First-principles data

[r2SCAN] L10 CoPt in P4/mmm, +2.4% strain along [110], no Poisson relaxation (remark: without LO-TO splitting): highest-frequency Γ mode without LO–TO splitting = 197 1/cm
[HSE12+SOC] NbNi₃Al₄ in Pm: DOS within ~0.2 eV of EF = 0.297 states/eV per atom
[r2SCAN] Mg₄VPAs₆ in Cm: length of lattice vector a = 7.164 Å, b = 12.29 Å, unit cell dimension c = 6.735 Å, density = 3.520 g/cc, average nearest-neighbor distance = 2.401 Å, cell angle beta (conventional cell) = 90.76 deg
[PET-MAD-S 1.6 (machine-learned potential)] ZnSiAs₂ (zinc silicon diarsenide) in R3m, +2% equibiaxial strain in (112̄0): minimum optical phonon frequency ω_min at the Γ point (imaginary modes negative) = 66.65 1/cm
[r2SCAN] FrLiHgS₂ in I4̄m2: calculated band gap = 1.52 eV
[CHGNet 0.3.0 (machine-learned potential)] Ca2Pt5AuAl4 in Cmmm, -0.75% uniaxial strain along [001] (remark: without LO-TO splitting): highest-frequency Γ mode without LO–TO splitting = 330 1/cm
[optB86b-vdW] Pb₂NbO₄ in I4/mmm: cell volume per atom = 15.2 A^3/atom
[HSE06] NiGe in P4/nmm, -1.5% biaxial strain in the (110) plane: calculated band gap = 0.00 eV